compound; case; functional; remark; quadrupole coupling C_Q of ⁷¹Ga [MHz]
low-density amorphous InGaZnO4 (5.24 g/cm³); "Ga atom (bonded to 4 O; 3.04 Å from the defect) at an O vacancy holding two H (charge +2; as one H on metal and a hydroxyl; the missing O was bonded to 2 Ga and 1 Zn; nearest metals Ga at 1.7 Å, Ga at 1.9 Å, In at 4.0 Å, Ga at 4.0 Å and Zn at 4.2 Å)"; LAK on r2SCAN geometries; "such values missed their lab check; a learned potential made the glass"; -31.4